According to DFT-r2SCAN, cubic boron arsenide [F-43m] (biaxial tension, εxx = εyy, σzz = 0, z ⊥ (110)) has a stiffness of the softest long-wavelength acoustic wave (at 14% biaxial strain) of 24.7 GPa. According to DFT-r2SCAN, cubic ruthenium metal [Fm-3m] (uniaxial strain ⊥ (100), zero transverse strain) (remark: run without spin, though a magnetic state lies lower at the highest stress) has a stiffness of the softest long-wavelength acoustic wave (at 6% tensile strain) of 110.8 GPa. According to DFT-r2SCAN, tetragonal ruthenium oxide [P42/mnm] (rutile-type structure, shear on (110) along [001], other stresses relaxed) (remark: run without spin, though a magnetic state lies lower at the highest stress) has a stiffness of the softest long-wavelength acoustic wave (at 17.5% shear strain) of 33.7 GPa and a stiffness of the softest long-wavelength acoustic wave (at 24.5% shear strain) of 35.5 GPa. At the DFT-r2SCAN level, hexagonal Ti2AlC [P63/mmc] (MAX phase, [-12-10] shear in the (10-10) plane with the other five stress components relaxed) shows a stiffness of the softest long-wavelength acoustic wave (at 17.5% shear strain) of 48.2 GPa. According to DFT-r2SCAN, cubic niobium metal [Im-3m] (under (110)[1-10] shear, all other stress components relaxed) has a stiffness of the softest long-wavelength acoustic wave (at 3.5% shear strain) of 2.7 GPa. According to DFT-r2SCAN, cubic zirconium monocarbide [Fm-3m] (under uniaxial tension along [100], all other stress components relaxed) (remark: past the first instability in r2SCAN) has a stiffness of the softest long-wavelength acoustic wave (at 10% tensile strain) of 86.5 GPa and a stiffness of the softest long-wavelength acoustic wave (at 15% tensile strain) of 42.6 GPa. At the DFT-r2SCAN level, cubic iron monoaluminide [Pm-3m] (under (112)[-1-11] shear, all other stress components relaxed) (remark: a lower, probably false magnetic state was set aside; run without spin, though a magnetic state lies lower at the highest stress; past the first instability in r2SCAN) shows a stiffness of the softest long-wavelength acoustic wave (at 10.5% shear strain) of 67.2 GPa, a stiffness of the softest long-wavelength acoustic wave (at 14% shear strain) of 62.0 GPa and a stiffness of the softest long-wavelength acoustic wave (at 24.5% shear strain) of 19.4 GPa. According to DFT-r2SCAN, hexagonal hafnium diboride [P6/mmm] (structure type AlB2, tensile axis ∥ [10-10], other σij = 0) has a stiffness of the softest long-wavelength acoustic wave (at 10% tensile strain) of 41.1 GPa. According to DFT-r2SCAN, tetragonal pentamolybdenum trisilicide [I4/mcm] (structure type W5Si3, shear plane (010), shear direction [001], other σij = 0) has a stiffness of the softest long-wavelength acoustic wave (at 21% shear strain) of 11.8 GPa. At the DFT-r2SCAN level, ZrAl3 [I4/mmm] (D023 structure, in shear on (010) along [100], other stresses relaxed) shows a stiffness of the softest long-wavelength acoustic wave (at 24.5% shear strain) of 10.3 GPa.